First-principles data

Formula  Space group  System  Functional  Remark  Result
Ru  P6₃/mmc  substitutional Nb on the Ru site at the maximum of the generalized stacking fault energy (GSFE) curve for 1/3[11̄00] slip on the (0001) plane  r²SCAN  not checked against measurements  segregation energy at the site closest to the fault plane (negative = bound) -0.358 eV; change in fault energy per 1% of sites, estimated for a dilute random solid solution -18.6 mJ/m²
SiC  F4̄3m  interstitial H at the (110) antiphase boundary, after sliding sideways from the ideal structure, charge +1  PBEsol on r2SCAN geometries  not checked against measurements  defect–fault interaction energy at the energetically preferred fault site, negative if attractive -0.594 eV
Cu  Fm3̄m  substitutional Te on the Cu site at the maximum of the generalized stacking fault energy (GSFE) curve for 1/6[112̄] slip on the (111) plane  RPBE on r2SCAN geometries  not checked against measurements  segregation energy at the site closest to the fault plane (negative = bound) -0.182 eV
Rh  Fm3̄m  Y_Rh at the (111) CTB  r²SCAN  not checked against measurements  segregation energy at the site closest to the fault plane (negative = bound) -0.060 eV; E_seg at the most stable site near the fault, negative for binding -0.147 eV